Simulation summary

Task: estimate the r2SCAN+U result for a MgFeF4(100) slab (space group Cmmm, No. 65) (outermost layer F, subsurface MgFeF2).
Answer: empty surface states below conduction bottom 1.01 eV and tensile surface stress averaged over directions 0.8 N/m

Task: estimate the r2SCAN+U result for a β-NiB4O7(110) slab (outermost layer BO, subsurface 3 O).
Answer: empty surface states below conduction bottom 1.23 eV and tensile surface stress averaged over directions 1.4 N/m

Q: What does r2SCAN give for a Ba3ZnO4(10-11) slab (space group R-3c, No. 167) (outermost layer a half-occupied layer of O, subsurface Ba)?
A: The empty surface states below conduction bottom is 0.15 eV and the tensile surface stress averaged over directions is -0.4 N/m.

Q: What does r2SCAN give for a Ca3Al2N4(110) slab (space group C2/c, No. 15) (outermost layer Ca, subsurface N)?
A: The empty surface states below conduction bottom is 0.95 eV and the tensile surface stress averaged over directions is 1.4 N/m.

Q: What does r2SCAN give for an AgMgAlF6(0001) slab (space group P-31c, No. 163) (outermost layer a half-occupied layer of Ag, subsurface 3 F)?
A: The empty surface states below conduction bottom is 0.80 eV and the tensile surface stress averaged over directions is -0.5 N/m.

Task: estimate the r2SCAN result for a CaSc2O4(100) slab (space group Pnma, No. 62) (outermost layer Ca, subsurface O).
Answer: empty surface states below conduction bottom 0.48 eV and tensile surface stress averaged over directions -0.9 N/m

Q: What does r2SCAN give for a BaHo2PdO5(100) slab (space group P4/mbm, No. 127) (outermost layer Ho, subsurface 2 O) (remark: 4f levels left out)?
A: The empty surface states below conduction bottom is 0.31 eV and the tensile surface stress averaged over directions is 0.2 N/m.

Q: What does r2SCAN+rVV10 give for a CsLuCdTe3(021) slab (space group Cmcm, No. 63) (outermost layer a half-occupied layer of Lu, subsurface Te)?
A: The empty surface states below conduction bottom is 0.18 eV and the tensile surface stress averaged over directions is 0.0 N/m.